Simulation summary

compound, space group, case, functional, remark, result
dinickel boride, I4/mcm, -, r2SCAN with spin–orbit coupling, not checked against measurements, "product of bulk resistivity and electron mean free path for current along a, with constant mean free path 9.35 ×10⁻¹⁶ Ω m²; (ρ₀λ)_c, constant mean free path 5.84 ×10⁻¹⁶ Ω m²; orientation-averaged ρ₀λ figure of merit in the constant-mean-free-path approximation 7.79 ×10⁻¹⁶ Ω m²"
mercury, P6/mmm, after r2SCAN structural relaxation, DFT-PBEsol, the lattice has imaginary phonons at 295 K in one or more functionals, "product of bulk resistivity and electron mean free path for current along a, with constant mean free path 24.9 ×10⁻¹⁶ Ω m²; (ρ₀λ)_c, constant mean free path 35.3 ×10⁻¹⁶ Ω m²; resistivity-mean free path product ρλ in the constant-λ approximation (from the orientationally averaged conductivity) 27.6 ×10⁻¹⁶ Ω m²"
In3 Te4, R-3m, after r2SCAN structural relaxation, r2SCAN with spin–orbit coupling, "without dispersion, so weakly bound layers or chains may lie too far apart", "product of bulk resistivity and electron mean free path for current along a, with constant mean free path 30.7 ×10⁻¹⁶ Ω m²; (ρ₀λ)_c, constant mean free path 193 ×10⁻¹⁶ Ω m²; resistivity-mean free path product ρλ in the constant-λ approximation (from the orientationally averaged conductivity) 42.7 ×10⁻¹⁶ Ω m²"
CaZn2Ge2, I4/mmm, r2SCAN structure, hybrid DFT (HSE06), -, "product of bulk resistivity and electron mean free path for current along a, with constant mean free path 23.7 ×10⁻¹⁶ Ω m²; (ρ₀λ)_c, constant mean free path 29.1 ×10⁻¹⁶ Ω m²; resistivity-mean free path product ρλ in the constant-λ approximation (from the orientationally averaged conductivity) 25.3 ×10⁻¹⁶ Ω m²"
ReBe2, P63/mmc, -, DFT-PBEsol, not checked against measurements, "product of bulk resistivity and electron mean free path for current along a, with constant mean free path 11.0 ×10⁻¹⁶ Ω m²; (ρ₀λ)_c, constant mean free path 7.44 ×10⁻¹⁶ Ω m²; orientation-averaged ρ₀λ figure of merit in the constant-mean-free-path approximation 9.51 ×10⁻¹⁶ Ω m²"
Pd1 Sb3 Zr2, P-4m2, after r2SCAN structural relaxation, DFT-PBEsol, -, "product of bulk resistivity and electron mean free path for current along a, with constant mean free path 14.7 ×10⁻¹⁶ Ω m²; (ρ₀λ)_c, constant mean free path 55.7 ×10⁻¹⁶ Ω m²; resistivity-mean free path product ρλ in the constant-λ approximation (from the orientationally averaged conductivity) 19.5 ×10⁻¹⁶ Ω m²"
MgCuSn, F-43m, -, TASK, not checked against measurements, ρ₀λ product (constant mean free path approximation) 10.7 ×10⁻¹⁶ Ω m²
LiIrAl2, Fm-3m, r2SCAN structure, hybrid DFT (HSE06), -, ρ₀λ product (constant mean free path approximation) 8.44 ×10⁻¹⁶ Ω m²
D022 TaNi3, -, after r2SCAN structural relaxation, DFT-PBEsol, -, "product of bulk resistivity and electron mean free path for current along a, with constant mean free path 12.3 ×10⁻¹⁶ Ω m²; (ρ₀λ)_c, constant mean free path 15.9 ×10⁻¹⁶ Ω m²; resistivity-mean free path product ρλ in the constant-λ approximation (from the orientationally averaged conductivity) 13.3 ×10⁻¹⁶ Ω m²"
Ga3 Hf3 Nb2, P63/mcm, after r2SCAN structural relaxation, LAK, -, "product of bulk resistivity and electron mean free path for current along a, with constant mean free path 35.4 ×10⁻¹⁶ Ω m²; (ρ₀λ)_c, constant mean free path 25.9 ×10⁻¹⁶ Ω m²; resistivity-mean free path product ρλ in the constant-λ approximation (from the orientationally averaged conductivity) 31.5 ×10⁻¹⁶ Ω m²"
Chevrel-phase SnMo6S8, -, after r2SCAN structural relaxation, DFT-PBEsol, -, "product of bulk resistivity and electron mean free path for current along a, with constant mean free path 32.3 ×10⁻¹⁶ Ω m²; (ρ₀λ)_c, constant mean free path 25.7 ×10⁻¹⁶ Ω m²; resistivity-mean free path product ρλ in the constant-λ approximation (from the orientationally averaged conductivity) 29.7 ×10⁻¹⁶ Ω m²"
As6 Ir7 Mg4, Im-3m, after r2SCAN structural relaxation, LAK, -, ρ₀λ product (constant mean free path approximation) 26.4 ×10⁻¹⁶ Ω m²
V2IrB2, Pnnm, "r2SCAN structure, axes c < a < b", hybrid DFT (HSE06), -, "product of bulk resistivity and electron mean free path for current along a, with constant mean free path 19.1 ×10⁻¹⁶ Ω m²; (ρ₀λ)_b, constant mean free path 14.9 ×10⁻¹⁶ Ω m²; (ρ₀λ)_c, constant mean free path 10.7 ×10⁻¹⁶ Ω m²; resistivity-mean free path product ρλ in the constant-λ approximation (from the orientationally averaged conductivity) 14.1 ×10⁻¹⁶ Ω m²"
Cu1 Pt7, Fm-3m, after r2SCAN structural relaxation, r2SCAN with spin–orbit coupling, -, ρ₀λ product (constant mean free path approximation) 5.89 ×10⁻¹⁶ Ω m²
CrB-type yttrium monosilicide, -, -, TASK, not checked against measurements, "product of bulk resistivity and electron mean free path for current along a, with constant mean free path 64.4 ×10⁻¹⁶ Ω m²; (ρ₀λ)_b, constant mean free path 35.4 ×10⁻¹⁶ Ω m²; (ρ₀λ)_c, constant mean free path 8.27 ×10⁻¹⁶ Ω m²; orientation-averaged ρ₀λ figure of merit in the constant-mean-free-path approximation 18.2 ×10⁻¹⁶ Ω m²"
C1 Sn3 Zr5, P63/mcm, after r2SCAN structural relaxation, DFT (r2SCAN), -, "product of bulk resistivity and electron mean free path for current along a, with constant mean free path 31.8 ×10⁻¹⁶ Ω m²; (ρ₀λ)_c, constant mean free path 13.2 ×10⁻¹⁶ Ω m²; resistivity-mean free path product ρλ in the constant-λ approximation (from the orientationally averaged conductivity) 21.7 ×10⁻¹⁶ Ω m²"
Au2 Pb1, Fd-3m, after r2SCAN structural relaxation, hybrid DFT (HSE06), -, ρ₀λ product (constant mean free path approximation) 28.3 ×10⁻¹⁶ Ω m²
Rh8Zn5B4, Cmmm, "r2SCAN structure, axes c < a < b", DFT (r2SCAN), -, "product of bulk resistivity and electron mean free path for current along a, with constant mean free path 20.6 ×10⁻¹⁶ Ω m²; (ρ₀λ)_b, constant mean free path 33.5 ×10⁻¹⁶ Ω m²; (ρ₀λ)_c, constant mean free path 12.1 ×10⁻¹⁶ Ω m²; resistivity-mean free path product ρλ in the constant-λ approximation (from the orientationally averaged conductivity) 18.6 ×10⁻¹⁶ Ω m²"
In1 Ru1 Sc2, P4/mmm, -, r2SCAN with spin–orbit coupling, not checked against measurements, "product of bulk resistivity and electron mean free path for current along a, with constant mean free path 23.9 ×10⁻¹⁶ Ω m²; (ρ₀λ)_c, constant mean free path 12.4 ×10⁻¹⁶ Ω m²; orientation-averaged ρ₀λ figure of merit in the constant-mean-free-path approximation 18.3 ×10⁻¹⁶ Ω m²"
Lu4PdGa12, Im-3m, r2SCAN structure, DFT-PBEsol, -, ρ₀λ product (constant mean free path approximation) 29.3 ×10⁻¹⁶ Ω m²
Ca4 In2 N1, I41/amd, after r2SCAN structural relaxation, hybrid DFT (HSE06), -, "product of bulk resistivity and electron mean free path for current along a, with constant mean free path 28.8 ×10⁻¹⁶ Ω m²; (ρ₀λ)_c, constant mean free path 132 ×10⁻¹⁶ Ω m²; resistivity-mean free path product ρλ in the constant-λ approximation (from the orientationally averaged conductivity) 38.9 ×10⁻¹⁶ Ω m²"
half-Heusler MgNiBi, F-43m, -, r2SCAN (VASP), not checked against measurements, ρ₀λ product (constant mean free path approximation) 11.2 ×10⁻¹⁶ Ω m²
AgSbTe2, R-3m, r2SCAN structure, LAK, "without dispersion, so weakly bound layers or chains may lie too far apart; the lattice has imaginary phonons at 295 K in one or more functionals", "product of bulk resistivity and electron mean free path for current along a, with constant mean free path 45.5 ×10⁻¹⁶ Ω m²; (ρ₀λ)_c, constant mean free path 47.6 ×10⁻¹⁶ Ω m²; resistivity-mean free path product ρλ in the constant-λ approximation (from the orientationally averaged conductivity) 46.2 ×10⁻¹⁶ Ω m²"
Ni2 S6 Ta9, P-62m, after r2SCAN structural relaxation, DFT (r2SCAN), -, "product of bulk resistivity and electron mean free path for current along a, with constant mean free path 139 ×10⁻¹⁶ Ω m²; (ρ₀λ)_c, constant mean free path 23.5 ×10⁻¹⁶ Ω m²; resistivity-mean free path product ρλ in the constant-λ approximation (from the orientationally averaged conductivity) 52.8 ×10⁻¹⁶ Ω m²"